wurtzite-phase AlN (0001) layer between two grounded Ru (0001) contacts, 8 cation planes thick, hcp Ru strained to fit the film, abrupt single-domain model, with 1 N added for each outermost cation at its top interface by PBEsol on r2SCAN+rVV10 geometries (remark: not checked against measurements) → difference between the polarities in the two interfaces' mean electron barrier (polarized up minus down) -0.08 eV, energy difference between the polarities (polarized up minus down) -2.98 J/m²
a shorted capacitor of wurtzite Al0.67Sc0.33N (0001) between Ru(0001) electrodes, 8 cation planes thick, ordered alloy with zigzag chains of the rarer cation, hcp Ru strained to fit the film, abrupt single-domain model, with 2/3 N added for each outermost cation at its top interface by TASK on r2SCAN+rVV10 geometries (remark: not checked against measurements) → difference between the polarities in the two interfaces' mean electron barrier (polarized up minus down) -0.29 eV